compound	space group	system	method	remark	result
beta-silicon carbide	-	Na incorporated on the Si sublattice (Na$_\text{Si}$), charge state 0, 3 unpaired spins	HSE06 (partly with r2SCAN force constants) + T-matrix	not checked against measurements; leaves out scattering by the defect's spin or reorientation; the change in the bonds probably reaches beyond the atoms calculated; from a small supercell, whose images affect the defect strongly	phonon-scattering resonance frequency f$_{res}$ 5.2 THz
rhodium metal	Fm$\bar{3}$m	unsupported (111) film with a thickness of 1.76 nm, made, 8 atomic layers thick, top surface covered by an ordered fluorine overlayer at 8 atoms nm⁻²	PBEsol on rescaled r2SCAN geometries	not checked against measurements; for the clean film: the relaxation wasn't fully converged	adsorption energy per F atom relative to ½ F$_{2}$ (negative = bound, no ZPE) -2.46 eV
amorphous InGaZnO4 of low density (5.24 g/cm³)	-	In atom (bonded to 4 O; 2.18 Å from the defect) at an O vacancy (charge 0; the missing O was bonded to 1 In, 1 Ga and 1 Zn; nearest metals Ga at 1.4 Å, Zn at 1.8 Å, In at 2.2 Å, Zn at 3.0 Å and In at 3.5 Å)	HSE06 on r2SCAN geometries	such values missed their lab check, which had only other elements; a learned potential made the glass	¹¹⁵In quadrupolar coupling constant C_Q 296 MHz
reactant complex of the gas-phase abstraction Ru(dmpd)2 + CH3 → Ru(CH3C(CH2)CHC(CH2)CH2)(dmpd) + CH4	-	doublet; dmpd: 2,4-dimethylpentadienyl	r2SCAN-D4//ωB97X-D3(BJ)	not checked against measurements	relative enthalpy at 298 K (vs. separated reactants) -2.5 kJ/mol
gas-phase reaction Si(CH3)3(N(CH3)2) + Si(OCH3)(OSiH3)3 → Si(CH3)3(OSi(OSiH3)3) + N(CH3)3	-	second reactant: a molecular model of a methoxy group; surface modeled: silica	PBE0-D3(BJ)//ωB97X-D3(BJ)	not checked against measurements	H(TS) − H(separated reactants) at 298 K on the singlet (S = 0) surface 257.3 kJ/mol
monoclinic hafnia	P2$_{1}$/c	complex of a H interstitial and a native O interstitial (H$_\text{i}$–O$_\text{i}$), charge 0, spin 1/2, about C1 symmetry, nucleus: Hf with 8 O at 2.04 to 2.30 Å, 2.18 Å from the atom with the most spin	HSE	this charge is never the stable one	net spin within the atom's Voronoi cell -0.008 electrons; atomic s spin population ρ$_{s}$ (PAW sphere) -0.001 electrons; spin-up minus spin-down p occupation in the atom's PAW sphere -0.001 electrons; integrated d spin density inside the atomic PAW sphere -0.007 electrons
clean Ge(001)-2×1	-	band of the antisymmetric Si-H stretch of SiH2 bonded to Ge and Si (one mode per cell) at the reacting site after the step Si2H6(g) → Si2H5* + H* (at neighbouring atoms of two dimers in one row (bare Ge and bare Ge)), 2.6 nm² cell	GGA-PBEsol	the product may have lower forms	ω$_{harm}$ 2140 cm-1
an isolated pair of neutral P and Ta atoms	-	lowest electronic state found	scalar-relativistic r2SCAN	-	E(next) − E(lowest) for the electron configurations found at R = 0.25 Å 0.48 eV; E(next) − E(lowest) for the electron configurations found at R = 0.9 Å 0.32 eV; E(next) − E(lowest) for the electron configurations found at R = 1 Å 0.89 eV; E(next) − E(lowest) for the electron configurations found at R = 1.1 Å 0.11 eV; E(next) − E(lowest) for the electron configurations found at R = 1.2 Å 0.09 eV; E(next) − E(lowest) for the electron configurations found at R = 1.3 Å 0.29 eV
CsCl-type ScPt	-	at the r2SCAN equilibrium geometry	HSE06 + Boltzmann transport with a constant mean free path	the same calculation in r2SCAN missed its lab check; the lattice has imaginary phonons at 295 K in one or more functionals	initial slope dρ_H/dB of the ordinary Hall resistivity at 295 K (negative if electron-like) 0.023 ×10⁻¹⁰ m³/C
Mo	Im-3m	Ru on Mo's site at the top of the slip by 1/2[11-1] on (112)	r²SCAN	-	Bader charge on Ru at the site closest to the fault plane -0.84 e; nearest-neighbour distance of Ru at the site closest to the fault plane 2.609 Å; ruthenium Bader net charge away from the fault (bulk-like site) -0.86 e; nearest-neighbor distance of Ru far from the fault 2.744 Å; relaxation volume far from the fault -1.8 Å3
β-silicon nitride	P6$_{3}$/m	Si antisite on the N site (Si$_\text{N}$), charge +2, spin 1/2, on the N site with 3 Si at a mean 1.73 Å, about C1 symmetry, nucleus: Si with 4 N at 1.71 to 1.87 Å, 2.91 Å from the atom with the most spin	DD-PBE0 on HSE06 geometries	the isotropic part lacks core polarization	Si-29 contact hyperfine constant -11.4 MHz; anisotropic part b of the silicon-29 hyperfine interaction (where A∥ = a + 2b) -1.01 MHz
H/AlN(0001)	-	reaction SiH4(g) + H* → SiH3* + H2(g) (exchange with a surface group; the molecule's H atom bonds to the surface group's H atom, and the rest of the molecule stays on the surface) at a surface Al atom, H on 3 of every 4 surface atoms, 1.00 nm² slab cell	rev-vdW-DF2//r2SCAN+rVV10	not checked against measurements	E$_{ads}$ before reaction (negative = bound) -0.84 eV; overall reaction energy, from separated reactants to separated products -0.39 eV; reaction energy from separated reactants to adsorbed products, before desorption -0.73 eV; energy required to desorb the gaseous product 0.34 eV
gaseous WCl6	-	name: tungsten hexachloride	ωB97M-V without VV10//ωB97X-D3(BJ)	-	μ 0.01 D
TiCl$_{4}$ adsorbed on a bare anatase TiO$_{2}$(001) slab	-	undissociated, 0.78 molecules/nm²	r2SCAN+rVV10	not checked against measurements; partly dissociated, with a bond stretched by over 18%; the real surface's reconstruction is left out; at best metastable, as a reacted form is lower in r2SCAN+rVV10; a bond of the surface opens	adsorption energy (negative if bound) -3.55 eV
the gas-phase dissociative ionization e⁻ + NbOBr3 → NbOBr2 + Br⁺ + 2 e⁻	-	-	PBE0-D3(BJ)//ωB97X-D3(BJ)	not checked against measurements	thermodynamic threshold energy at 0 K 15.56 eV
net reaction Ru(CH$_{2}$CHCHCH$_{2}$)(CO)$_{3}$(gas) + 4 HCOOH(gas) → Ru(solid) + 11 CO(gas) + 7 H$_{2}$(gas)	-	-	ωB97M(2) with measured sublimation enthalpies	the same calculation in ωB97M-V missed its lab check	ΔH$_{r}$ at 298 K 7.69 eV